A N vacancy neighboring substitutional C on the Si site (V_N–C_Si) in β-Si3N4 (at the N site with 3 Si neighbors (average distance 1.73 Å), spin moment 0 μB in the +3 charge state and 1 μB in the +2 charge state) was studied in r2SCAN (remark: one charge is never the lowest (negative U); the carrier changes its orbital on the way; from an extrapolated curve; such barriers missed their lab check, and real ones can be far lower), where its electron capture barrier from Marcus theory (initial charge state +3) equals 0.94 eV and its ΔEb for h⁺ capture (Marcus), initial charge state +2 equals 0.26 eV.
Substitutional Pt on the Si site (Pt_Si) in β-SiC (total magnetization (μB): 0 for q = +2, 1 for q = +1) was studied in r2SCAN (remark: the same atoms are lower as another defect; the carrier changes its orbital on the way; such barriers missed their lab check, and real ones can be far lower), where its electron capture barrier from Marcus theory (initial charge state +2) equals 1.05 eV, its classical hole capture barrier at charge +1 from the configuration coordinate diagram equals 0.04 eV and its ΔEb for h⁺ capture (Marcus), initial charge state +1 equals 0.03 eV.
A substitutional Sn dopant neighboring a substitutional In dopant (Sn_Si–In_Si) in c-Si (total magnetization (μB): 1 for q = 0, 0 for q = -1) was studied in r2SCAN (remark: the pair isn't bound at some charges; such barriers missed their lab check, and real ones can be far lower), where its electron capture barrier from Marcus theory (initial charge state 0) equals 0.62 eV and its ΔEb for h⁺ capture (Marcus), initial charge state -1 equals 0.05 eV.
Substitutional Mg on the Ga site neighboring substitutional Be on the Ga site (Mg_Ga–Be_Ga) in wurtzite GaN in P6_3mc (total magnetization (μB): 1 for q = +1, 0 for q = 0) was studied in HSE06 (remark: one charge is never the lowest (negative U); the spin is unsure; from an extrapolated curve; such barriers missed their lab check, and real ones can be far lower), where its electron capture barrier from Marcus theory (initial charge state +1) equals 0.64 eV and its ΔEb for h⁺ capture (Marcus), initial charge state 0 equals 0.09 eV.
Cr on Zn's site in wurtzite ZnO in P63mc (net spin 2 μB at charge +2 and 3 μB at charge +1) was studied in HISS (remark: such barriers missed their lab check, and real ones can be far lower), where its electron capture barrier from Marcus theory (initial charge state +2) equals 0.04 eV, its classical hole capture barrier at charge +1 from the configuration coordinate diagram equals 0.01 eV and its ΔEb for h⁺ capture (Marcus), initial charge state +1 equals 0.00 eV.
Within DD-r²SCAN, substitutional Mg on the Ti site (Mg_Ti) in tetragonal SrTiO3 (total magnetization (μB): 1 for q = -1, 0 for q = -2) (remark: one charge is never the lowest (negative U); depends on the cell's size; may include a distortion of the host itself; from an extrapolated curve; such barriers missed their lab check, and real ones can be far lower) is found to have an electron capture barrier from Marcus theory (initial charge state -1) of 0.86 eV, a classical hole capture barrier at charge -2 from the configuration coordinate diagram of 0.09 eV and a ΔEb for h⁺ capture (Marcus), initial charge state -2 of 0.10 eV.
Within r2SCAN, substitutional Rh on the Hf site (Rh_Hf) in ordered Hf0.5Zr0.5O2 in Pc (M_tot = 0 μ_B at q = -3, M_tot = 1 μ_B at q = -4, metastable state at q = -3) (remark: it has rearranged away from the named sites; one charge is never the lowest (negative U); the host also self-traps holes; from an extrapolated curve; such barriers missed their lab check, and real ones can be far lower) is found to have a ΔEb for h⁺ capture (Marcus), initial charge state -4 of 1.15 eV.
Se on As's site next to a vacancy of As in zinc-blende GaAs in F-43m (net spin 1 μB at charge +1 and 0 μB at charge 0) was studied in HSE06 (remark: one charge is never the lowest (negative U); other motions may carry the capture; one vibration describes it poorly; from an extrapolated curve; such barriers missed their lab check, and real ones can be far lower), where its electron capture barrier from Marcus theory (initial charge state +1) equals 0.19 eV.
Within HSE06, substitutional Mg on the Zr site (Mg_Zr) in monoclinic ZrO2 in P2_1/c (total magnetization (μB): 1 for q = -1, 0 for q = -2) (remark: one charge is never the lowest (negative U); from an extrapolated curve; such barriers missed their lab check, and real ones can be far lower) is found to have an electron capture barrier from Marcus theory (initial charge state -1) of 1.72 eV.
An O self-interstitial neighboring an interstitial H atom (O_i–H_i) in bixbyite In2O3 (M_tot = 1 μ_B at q = +2, M_tot = 0 μ_B at q = +1, metastable state at q = +2) was studied in DD-r²SCAN (remark: the pair isn't bound at some charges; from an extrapolated curve; such barriers missed their lab check, and real ones can be far lower), where its electron capture barrier from Marcus theory (initial charge state +2) equals 0.33 eV.
Substitutional P on the O site (P_O) in monoclinic Ga2O3 (O site with 3 Ga ligands, mean bond length 1.87 Å, net spin moment 1 μB when the charge is +2 and 0 μB when it is +1, metastable geometry at charge +2) was studied in r2SCAN (remark: one charge is never the lowest (negative U); the host also self-traps holes; from an extrapolated curve; such barriers missed their lab check, and real ones can be far lower), where its ΔEb for h⁺ capture (Marcus), initial charge state +1 equals 0.09 eV.
A Si vacancy neighboring substitutional Sn on the Si site (V_Si–Sn_Si) in quartz (SiO2) in P3_221 (M_tot = 1 μ_B at q = -1, M_tot = 0 μ_B at q = -2, metastable state at q = -2) was studied in DD-r²SCAN (remark: the same atoms are lower as another defect; it has rearranged away from the named sites; one vibration describes it poorly; the carrier changes its orbital on the way; such barriers missed their lab check, and real ones can be far lower), where its electron capture barrier from Marcus theory (initial charge state -1) equals 1.25 eV and its ΔEb for h⁺ capture (Marcus), initial charge state -2 equals 1.94 eV.
Within DD-r²SCAN, an O vacancy neighboring substitutional C on the O site (V_O–C_O) in α-Al2O3 in R-3c (M_tot = 0 μ_B at q = +2, M_tot = 1 μ_B at q = +1, metastable state at q = +1) (remark: it has rearranged away from the named sites; a lower electronic state was found; the carrier changes its orbital on the way; other motions may carry the capture; such barriers missed their lab check, and real ones can be far lower) is found to have a ΔEb for h⁺ capture (Marcus), initial charge state +1 of 0.16 eV.
Within HSE06, S on O's site next to a vacancy of O in monoclinic HfO2 in P21/c (on the O site with 3 Hf neighbours at a mean 2.08 Å and the O site with 3 Hf neighbours at a mean 2.08 Å, net spin 1 μB at charge +3 and 0 μB at charge +2, in a metastable form at charge +3) (remark: it has rearranged away from the named sites; one charge is never the lowest (negative U); the carrier changes its orbital on the way; the host also self-traps holes; such barriers missed their lab check, and real ones can be far lower) is found to have a ΔEb for h⁺ capture (Marcus), initial charge state +2 of 0.03 eV.
Within HISS, substitutional P on the O site (P_O) in rutile SnO2 (M_tot = 0 μ_B at q = +7, M_tot = 1 μ_B at q = +6, metastable state at q = +6) (remark: it has rearranged away from the named sites; one charge is never the lowest (negative U); an unsure charge correction; from an extrapolated curve; such barriers missed their lab check, and real ones can be far lower) is found to have an electron capture barrier from Marcus theory (initial charge state +7) of 0.16 eV and a ΔEb for h⁺ capture (Marcus), initial charge state +6 of 0.38 eV.
Substitutional Mo on the Ga site (Mo_Ga) in 3C-GaP (total magnetization (μB): 2 for q = +1, 1 for q = 0) was studied in DD-r²SCAN (remark: such barriers missed their lab check, and real ones can be far lower), where its ΔEb for h⁺ capture (Marcus), initial charge state 0 equals 2.40 eV.
Substitutional N on the O site (N_O) in zircon-type HfSiO4 (total magnetization (μB): 1 for q = 0, 0 for q = -1) was studied in HISS (remark: such barriers missed their lab check, and real ones can be far lower), where its electron capture barrier from Marcus theory (initial charge state 0) equals 2.25 eV, its classical hole capture barrier at charge -1 from the configuration coordinate diagram equals 0.77 eV and its ΔEb for h⁺ capture (Marcus), initial charge state -1 equals 0.74 eV.
Substitutional Cr on the In site (Cr_In) in cubic InP in F-43m (total magnetization (μB): 3 for q = 0, 4 for q = -1) was studied in HISS (remark: such barriers missed their lab check, and real ones can be far lower), where its electron capture barrier from Marcus theory (initial charge state 0) equals 0.78 eV and its ΔEb for h⁺ capture (Marcus), initial charge state -1 equals 0.25 eV.
Sc on Al's site next to a vacancy of Al in wurtzite AlN in P63mc (net spin 3 μB at charge 0 and 2 μB at charge -1) was studied in DD-r²SCAN (remark: the spin is unsure; other motions may carry the capture; the carrier moves to other atoms on the way, and a lower barrier may exist; such barriers missed their lab check, and real ones can be far lower), where its ΔEb for h⁺ capture (Marcus), initial charge state -1 equals 0.77 eV.
Within DD-r²SCAN, an interstitial F atom neighboring substitutional Si on the Ga site (F_i–Si_Ga) in monoclinic InGaZnO4 in P2/m (cation-ordered structure, total magnetic moment 2 μB for q = +2 and 1 μB for q = +1) (remark: the same atoms are lower as another defect; the pair isn't bound at some charges; such barriers missed their lab check, and real ones can be far lower) is found to have an electron capture barrier from Marcus theory (initial charge state +2) of 0.79 eV, a classical hole capture barrier at charge +1 from the configuration coordinate diagram of 0.04 eV and a ΔEb for h⁺ capture (Marcus), initial charge state +1 of 0.05 eV.
A Si-vacancy complex (V_Ge–Si_Ge) in diamond-cubic Ge in Fd-3m (M_tot = 0 μ_B at q = 0, M_tot = 1 μ_B at q = -1, metastable state at q = -1) was studied in HISS (remark: the spin is unsure; a lower electronic state was found; the pair isn't bound at some charges; such barriers missed their lab check, and real ones can be far lower), where its electron capture barrier from Marcus theory (initial charge state 0) equals 0.69 eV and its ΔEb for h⁺ capture (Marcus), initial charge state -1 equals 0.02 eV.
Within HISS, substitutional Sc on the Ti site (Sc_Ti) in anatase (TiO2) (total magnetization (μB): 0 for q = +1, 1 for q = 0) (remark: the same atoms are lower as another defect; the spin is unsure; may be a broken-symmetry spin state; the carrier's state changes on the way, so the curve is extrapolated; the carrier changes its orbital on the way; such barriers missed their lab check, and real ones can be far lower) is found to have an electron capture barrier from Marcus theory (initial charge state +1) of 0.41 eV.
Substitutional Sn on the Zn site (Sn_Zn) in cubic ZnTe in F-43m (total magnetization (μB): 0 for q = +2, 1 for q = +1) was studied in HISS (remark: such barriers missed their lab check, and real ones can be far lower), where its electron capture barrier from Marcus theory (initial charge state +2) equals 1.20 eV, its classical hole capture barrier at charge +1 from the configuration coordinate diagram equals 0.30 eV and its ΔEb for h⁺ capture (Marcus), initial charge state +1 equals 0.22 eV.
Within r2SCAN, substitutional Re on the Mg site (Re_Mg) in B1 MgO (total magnetization (μB): 2 for q = +3, 3 for q = +2) (remark: the carrier changes its orbital on the way; such barriers missed their lab check, and real ones can be far lower) is found to have a ΔEb for h⁺ capture (Marcus), initial charge state +2 of 0.10 eV.